Calculated properties

Task: estimate the transition-state theory on HSE06-D3(BJ)//r2SCAN+rVV10 result for the reaction O-[C4H12NSi]* + Ru(EtCp)(dmpd) → O-Ru(EtCp)* + [C4H12NSi]dmpd (Ru(EtCp)(dmpd) = (2,4-dimethylpentadienyl)(ethylcyclopentadienyl)ruthenium) at a full inhibitor layer of bis(dimethylamino)dimethylsilane (bound by SiMe2(NMe2)2 + H* → SiC4H12N* + C2H7N; 2.1 per nm²), less one molecule per cell, on amorphous SiO2 surface with an OH density of 4.1 nm⁻² (in-plane cell area 1.45 nm², pressure of the gas 10 Pa) (remark: not checked against measurements; from a constrained structure, not a true saddle; one patch of a glass that a learned potential made; the final products' energy is unknown; the reference layer relaxed to a lower form; the slab has a lower form; with estimated vibrations).
Answer: log₁₀ of the net reaction rate per surface site (s⁻¹) at 150 °C, side reactions ignored -37.8, log₁₀ of the net reaction rate per surface site (s⁻¹) at 250 °C, side reactions ignored -30.9 and log₁₀ of the net reaction rate per surface site (s⁻¹) at 350 °C, side reactions ignored -26.2